Simulation summary

| compound | symmetry | theory | result |
|---|---|---|---|
| LaNbGe | P4/nmm | DFT (r2SCAN) | bulk modulus B 73 GPa |
| tetragonal Fr$_{2}$AgCl$_{7}$ (francium silver chloride) | I4/mmm, no. 139 | r2SCAN+rVV10 | energy spacing of the two uppermost valence bands 0.00 eV |
| orthorhombic Cu$_{4}$HgF$_{12}$ (copper mercury fluoride) | Immm, no. 71 | DFT (r2SCAN) | PDOS(E$_{F}$) of copper 3d orbitals per eV per atom of Cu 0.26; PDOS(E$_{F}$) of mercury 5d orbitals per eV per atom of Hg 0.003; PDOS(E$_{F}$) of fluorine 2p orbitals per eV per atom of F 0.040 |
| triclinic K$_{8}$(H$_{6}$TeO$_{6}$)(P$_{8}$O$_{24}$)·2H$_{2}$O | P-1, no. 2 | DFT (r2SCAN) | elastic stiffness constant C$_{45}$ 0.7 GPa; elastic stiffness constant C$_{46}$ -0.2 GPa; elastic stiffness constant C$_{56}$ -0.8 GPa |
| triclinic Ba$_{2}$Co$_{2}$Ge$_{2}$C | P-1, no. 2 | DFT (r2SCAN) | imaginary part of the dielectric constant due to interband transitions at 0.5 eV 29; imaginary part of the dielectric constant due to interband transitions at 0.75 eV 25; imaginary part of the dielectric constant due to interband transitions at 1 eV 23; imaginary part of the dielectric constant due to interband transitions at 1.25 eV 17; imaginary part of the dielectric constant due to interband transitions at 1.5 eV 14; imaginary part of the dielectric constant due to interband transitions at 2 eV 11 |
| rhombohedral BaZr(BO$_{3}$)$_{2}$ (barium zirconium borate) | R-3c, no. 167 | DFT (r2SCAN) | mean Bader atomic volume of barium 24.6 Å^3; mean Bader atomic volume of zirconium 10.0 Å^3; mean Bader atomic volume of boron 1.6 Å^3; mean Bader atomic volume of oxygen 15.6 Å^3 |
| orthorhombic ordered SnSe$_{0.5}$S$_{0.5}$ | Pmn2$_{1}$, no. 31 | r2SCAN+rVV10 shifted to the HSE06 gap | real part of the refractive index for E ∥ a at 589 nm 5.10; n$_{b}$(589 nm) 5.52; n (E ∥ c, λ = 589 nm) 4.40 |
| Ca2Ni4PdAs3 | P-4m2 | DFT (r2SCAN) | spectral width of the hyperbolic regime 0.00 eV; average interband ε₂ between 800 and 2500 nm 24 |